formula & system & functional & remark & result \\
\hline
clean Cu(110) & reaction HfCl4 → HfCl3* + Cl* at a full inhibitor layer of (dimethylamino)trimethylsilane (bound by SiMe3(NMe2) → SiC5H14N* + ½ H2; 1.9 per nm²), 1.08 nm² surface unit cell & rev-vdW-DF2//r²SCAN+rVV10 & not checked against measurements; a product has no bond to the surface, and might desorb; the inhibitors move aside, over an unknown barrier & reaction energy to the adsorbed products, relative to the separated reactants -0.73 eV \\
clean Ru(0001) & reaction RuO4 → RuO3* + O* at a full inhibitor layer of octylphosphonic acid (bound by OctPO3H2 → PC8H18O3* + ½ H2; 5.7 per nm²), less one molecule per cell,, 1.57 nm² surface unit cell, gas-phase pressure of 10 Pa & transition-state theory on r²SCAN+rVV10 & not checked against measurements; a structure isn't fully relaxed; from a constrained structure, not a true saddle; other bonds change too; the adsorbed precursor is ionized, so this holds only at about one per cell; the reference layer relaxed to a lower form; the top may be a constrained point on the way into the layer; with estimated vibrations & log10 of the net rate per site in s⁻¹ at 150 °C, ignoring competing reactions 4.3; log10 of the net rate per site in s⁻¹ at 250 °C, ignoring competing reactions 4.3; log10 of the net rate per site in s⁻¹ at 350 °C, ignoring competing reactions 4.2 \\
a-Ta2O5 (4.7 OH nm⁻²) bearing O-Ru(dmpd)* from O-H* + Ru(dmpd)2 → O-Ru(dmpd)* + Hdmpd & H2 adsorbed, 1.27 nm² surface unit cell & transition-state theory on r²SCAN+rVV10 & not checked against measurements; one patch of a glass that a learned potential made; the precursor's own reaction is doubtful; the reference surface relaxed to a lower form; the slab has a lower form & Arrhenius activation energy of molecular desorption at 250 °C 0.34 eV; log10 of the prefactor of molecular desorption in s⁻¹ at 250 °C 15.6; log10 of the molecular desorption rate constant in s⁻¹ at 150 °C 11.6; log10 of the molecular desorption rate constant in s⁻¹ at 250 °C 12.3; log10 of the molecular desorption rate constant in s⁻¹ at 350 °C 12.9 \\
amorphous Si3N4 with 4.3 NH2 and 4.3 NH per 100 Å² of surface & reaction N-H* + CCTBA → N-Co2(CO)6(C6H10·H)* (with further changes of bonds; CCTBA = dicobalt hexacarbonyl tert-butylacetylene), 1.16 nm² surface unit cell, gas-phase pressure of 10 Pa & transition-state theory on HSE06-D3(BJ)//r²SCAN+rVV10 & r2SCAN+rVV10 missed its lab check on sticking probabilities; a higher saddle may lie on the way; a lower path may exist; a lower, reacted state exists; its edge-sharing tetrahedra may be unusually reactive; one patch of a glass that a learned potential made; other bonds change too; the product can fall back, so it assumes a further step that takes 1 s; the slab has a lower form; with estimated vibrations & log10 of the net rate per site in s⁻¹ at 150 °C, ignoring competing reactions -14.3; log10 of the net rate per site in s⁻¹ at 250 °C, ignoring competing reactions -11.6; log10 of the net rate per site in s⁻¹ at 350 °C, ignoring competing reactions -10.2; log10 of the net rate per site in s⁻¹ at 450 °C, ignoring competing reactions -10.5 \\
bare Mo(110) & diethylzinc adsorbed on a full inhibitor layer of butanethiol (bound by BuSH → C4H9S* + ½ H2; 5.9 per nm²), 1.54 nm² cell, gas at 10 Pa & transition-state theory on r²SCAN+rVV10 & not checked against measurements; with estimated vibrations & log10 of the equilibrium site occupancy (fraction of sites) by the intact molecule at 250 °C, neglecting reactions -9.5 \\
bare C54 TiSi2(001) surface & reaction MoO2Cl2 → MoO2Cl* + Cl* at a full inhibitor layer of bis(dimethylamino)dimethylsilane (bound by SiMe2(NMe2)2 → SiC4H12N* + C2H6N*; 1.3 per nm²), less one molecule per cell,, 1.57 nm² surface unit cell, gas-phase pressure of 10 Pa & transition-state theory on r²SCAN+rVV10 & not checked against measurements; an upper limit; the slab has a lower form; with estimated vibrations & lg of the reactive collision probability at the surface at 400 °C 0.0 \\
clean a-HfO2 surface & reaction Mo(CO)6 → Mo(CO)5* + CO, 1.19 nm² surface unit cell, gas-phase pressure of 10 Pa & transition-state theory on HSE06-D3(BJ)//r²SCAN+rVV10 & r2SCAN+rVV10 missed its lab check on sticking probabilities; one patch of a glass that a learned potential made & Arrhenius activation energy at 250 °C, relative to the adsorbed state 0.96 eV; decadic logarithm of the rate coefficient in s⁻¹ for reaction out of the adsorbed state at 250 °C 3.5; log10 of the back-reaction rate constant in s⁻¹ at 250 °C 6.0; lg of the reactive collision probability at the surface at 250 °C -3.5 \\
wz-CoO(0001) with 5.7 bridging OH nm⁻², as a model of the native oxide on cobalt & reaction MoO2Br2 → MoO2Br* + Br* (with one of the surface's O pulled off it and onto the Mo in the product's settled form), 1.40 nm² surface unit cell & optB88-vdW//r²SCAN+rVV10 & not checked against measurements; other bonds change too; this method nearly closes the oxide's gap & reaction energy to the adsorbed products relative to the separated reactants (annealed surface) -3.09 eV \\
clean W(110) & tricarbonyl(cycloheptatriene)molybdenum adsorbed on a full inhibitor layer of aniline (bound by aniline → C6H6N* + ½ H2; 2.7 per nm²), 1.48 nm² surface unit cell & rev-vdW-DF2//r²SCAN+rVV10 & not checked against measurements & molecular adsorption energy, E(surface + molecule) − E(surface) − E(molecule) -0.65 eV \\
methylated amorphous SiO2 with 2.8 Si-CH3/nm² and 1.4 OH/nm² (model of SiOCH) & reaction O-H* + Ru(EtCp)(dmpd) → O-Ru(EtCp)* + Hdmpd (Ru(EtCp)(dmpd) = (2,4-dimethylpentadienyl)(ethylcyclopentadienyl)ruthenium) at a full inhibitor layer of bis(dimethylamino)dimethylsilane (bound by SiMe2(NMe2)2 + H* → SiC4H12N* + C2H7N; 0.7 per nm²), 1.45 nm² surface unit cell, gas-phase pressure of 10 Pa & transition-state theory on optB88-vdW//r²SCAN+rVV10 & not checked against measurements; a spectator ligand has slipped on or left its metal; from a constrained structure, not a true saddle; one patch of a glass that a learned potential made; the slab may have a lower form; the top may be a constrained point on the way into the layer; with estimated vibrations & decadic logarithm of the rate coefficient in s⁻¹ for reaction out of the adsorbed state at 250 °C -1.9; log10 of the back-reaction rate constant in s⁻¹ at 250 °C 5.5 \\
clean TiN(100) surface & reaction C2H5O* → C2H4 + O* + H* at a full inhibitor layer of ethanol (bound by EtOH → C2H5O* + ½ H2; 6.7 per nm²), 1.78 nm² surface unit cell & transition-state theory on optB88-vdW//r²SCAN+rVV10 & r2SCAN+rVV10 missed its lab check on layers' densities and losses; with estimated vibrations & Arrhenius Ea of the forward reaction at 250 °C 2.06 eV; log10 k_fwd (k_fwd in s⁻¹) at 250 °C -6.9; log10 of the back-reaction rate constant in s⁻¹ at 250 °C 8.1; Arrhenius activation energy for desorption of the gaseous product at 250 °C 0.33 eV; log10 k_des (k_des in s⁻¹) for the gaseous product at 250 °C 13.0 \\
bare Ge(100), with buckled dimers (p(2×2)) & reaction Si2H6 → SiH3* + SiH3*, 1.28 nm² cell & r²SCAN+rVV10 & this method missed its lab check on barriers; a higher saddle may lie on the way; a lower path may exist; an unconfirmed saddle & surface reaction barrier starting from the adsorbed state 0.79 eV; saddle-point energy relative to the isolated reactants 0.23 eV \\